* monoclinic Nb-W-Mo-Pt compound NbW6MoPt4 (space group Pm, no. 6), +1% (010) biaxial strain: PBEsol density of states within about 0.4 eV of the Fermi level 0.709 states/eV per atom, energy relative to the unstrained cell 4.800 meV/atom, mean in-plane stress, positive in tension 4.913 GPa
* Mo3Nb3CN5 (space group P4mm), on the lattice of Ta3Nb3CN5: AM05 density of states within about 0.4 eV of the Fermi level 0.466 states/eV per atom
* tetragonal Ti3Si (titanium silicide) (space group P42/n, no. 86): PBEsol density of states within about 0.4 eV of the Fermi level 1.149 states/eV per atom
* trigonal Ni-Cu-In compound Ni4Cu3In7 (space group P3m1, no. 156), at 20 gigapascals: PBE (remark: doubtful) density of states within about 0.4 eV of the Fermi level 0.711 states/eV per atom
* tetragonal Pb2SnNb3O9 (lead tin niobium oxide) (space group P4/mmm, no. 123), shear strain of +3% between the [001] and [100] directions: WC density of states within about 0.4 eV of the Fermi level 0.340 states/eV per atom
* monoclinic Hf5NbN6 (hafnium niobium nitride) (space group C2/m, no. 12), under uniaxial strain of +2% in the [100] direction: PBE density of states within about 0.4 eV of the Fermi level 0.313 states/eV per atom
* trigonal GeSi3C3Sn (space group P3m1, no. 156): GFN1-xTB (tight binding) density of states within about 0.4 eV of the Fermi level 0.110 states/eV per atom
* trigonal GaB5N4As2 (space group P3m1, no. 156), at 4 gigapascals: rev-vdW-DF2 (remark: doubtful) density of states within about 0.4 eV of the Fermi level 0.107 states/eV per atom
* GdFeO3-type SrRuO3, +2.4% (100) biaxial strain: WC density of states within about 0.4 eV of the Fermi level 0.851 states/eV per atom
* monoclinic NbTiSi4 (niobium titanium silicide) (space group C2/m, no. 12): WC density of states within about 0.4 eV of the Fermi level 0.406 states/eV per atom
* orthorhombic CuInSnO4 (copper indium tin oxide) (space group Pmc21, no. 26), at 2.5 gigapascals: PBEsol density of states within about 0.4 eV of the Fermi level 0.193 states/eV per atom
* TiMoN2 (space group Cc), +0.75% biaxial strain in the (100) plane: PBEsol density of states within about 0.4 eV of the Fermi level 0.384 states/eV per atom, energy relative to the unstrained cell 2.168 meV/atom, mean in-plane stress, positive in tension 5.229 GPa